DFT results

Compound, Space group, System, Functional, Result
NF3, P63, -, r2SCAN+rVV10, formation energy from the elements -0.6 eV per atom
Cu3In, I4/mmm, -, LDA, mean atomic volume 13 Å³ per atom
Ag7TlSe, P4/nmm, -, r2SCAN+rVV10, formation energy from the elements -0.1 eV per atom
Fe2BeAs2, P21/m, "double counting: fixed, bands: r2scan, kelvin: 600", r2SCAN+DMFT at 600 K with a fixed double counting, sensitivity of the electrical resistivity to a factor-of-ten decrease in the assumed scattering rate 1 %; DMFT-calculated S²/ρ in the PM phase at 600 K 0.2 μW/(cm K²); paramagnetic-state electron thermal conductivity at 600 K from dynamical mean-field theory 4.6 W/m·K
TiTa3O6, R-3, -, r2SCAN+U, calculated dE_g/d ln V -0.64 eV; band gap pressure coefficient 3.7 meV per GPa; calculated hydrostatic deformation potential of the lowest direct gap (dE_g^dir/dlnV) -1.32 eV
Mg2HfTi2C2O3, R-3m, -, r²SCAN, mean atomic volume 10 Å³ per atom
HfSe5, Pmmn, -, rev-vdW-DF2, net magnetization 0.0 Bohr magnetons per atom
Cs3LiZnGaSb3, P-6, -, r2SCAN+rVV10, net magnetization 0.0 Bohr magnetons per atom